DFT results

crystal & space group & system & functional & minimum plasma frequency over polarization directions [eV] & spectral reflectance at 633 nm [%] & localized surface plasmon resonance quality factor −ε$_1$/ε$_2$ at 633 nm & lightness in CIE L*a*b* colour space & CIELAB red–green component & CIELAB b* \\
\hline
calcium cobalt silicide CaCo$_2$Si$_2$ & I4/mmm & wavelength: 633, thickness: 10 & DFT (PBEsol) & 3.66 & 47 & 0.09 & 71 & 4 & -4 \\